Calculated properties

Compound & Space group & Theory & Remark & Bulk modulus [GPa] \\
\hline
NiSr$_{2}$SeO$_{6}$ & No. 87 & SevenNet-0+D3(BJ) (machine-learned potential) & not the ground state & 140 \\
Bi$_{2}$Al$_{2}$Ca & No. 194 & r²SCAN & - & 43 \\